Computed values

With PET-OMat-S (machine-learned potential), we obtain for Sc2SbBi (#57) a bulk modulus of 62 GPa.

Calculations on the lanthanum palladium arsenide LaPdAs (#63) with optPBE-vdW (remark: doubtful: the average over energy may be far from the value at the Fermi level itself, and can even change the other way) yield a density of states within about 0.4 eV of the Fermi level of 0.498 states/eV per atom.

Calculations on Sb substituting for Po in La2PoH4 (R-3m) (1 in 4) with r2SCAN+D4 (remark: doubtful: it includes the strain energy of another functional's geometry) yield a substitution energy of 1.50 eV.

Calculations on the (100) face of silver arsenide Ag8As (#139) (film thickness 4.3 Å) with r²SCAN yield a mean distance to the nearest neighbour of 2.794 Å, a distance between the film's outermost nuclei of 2.799 Å and a shortest distance between two atoms of 2.746 Å.